First-principles data

formula, symmetry, case, functional, remark, log10 of the solubility in F atoms per host atom (100 °C), log10 of the solubility in F atoms per host atom (400 °C), log10 of the solubility in F atoms per host atom (800 °C)
TiC, Fm-3m, "interstitial F, F takes a site of C and pushes that atom out, under 1 bar of F2, if no compound forms", RPBE on rescaled r²SCAN geometries, "not checked against measurements; beyond the dilute limit, so only a formal value", 3.7, 0.5, -1.0